transition-state theory on PBEsol with r²SCAN+rVV10's prefactor run on adsorbed Cu monomer on a pseudomorphic Re double layer on Ru(0001) (remark: not checked against measurements; the added element's arrangement is assumed; only a scale, as the barrier is under 3 kT) finished: rate per path of hopping in the easiest direction (400 °C) = 1.4e+11 s⁻¹
transition-state theory on RPBE with r²SCAN+rVV10's prefactor run on Mo self-adatom on Mo(110) with 25 at.% In in the outermost layer (remark: not checked against measurements; the added element's arrangement is assumed) finished: rate per path of hopping in the easiest direction (25 °C) = 3.7e-16 s⁻¹, rate per path of hopping in the easiest direction (100 °C) = 2.1e-10 s⁻¹, rate per path of hopping in the easiest direction (250 °C) = 0.00075 s⁻¹, rate per path of hopping in the easiest direction (400 °C) = 3.2 s⁻¹